## monoclinic ZnSiP₂ (space group C2)
DFT-r2SCAN results
elastic Debye temperature: 514.7 K
measured: ZnSiP2 (I-42d): Debye temperature 445.2 K (calorimetric, extrapolated to 0 K)

## monoclinic Ba₄AgAuO₄F₂ (space group C2/m)
DFT-r2SCAN results
elastic Debye temperature: 172.0 K

## tetragonal K₂ICl (space group P4/mmm)
DFT (LDA) results
elastic Debye temperature: 177.6 K

## orthorhombic Pb₂CdTe₃ (space group Immm)
DFT-PBEsol results
elastic Debye temperature: 172.7 K